Formula & Symmetry & System & Method & Energy relative to the unstrained cell [meV/atom] & Uniaxial stress, positive in tension [GPa] \\
\hline
ilmenite-type LiNbO3 & R-3 & +1.5% uniaxial strain along [1-100] & PBEsol & 1.117 & 2.229 \\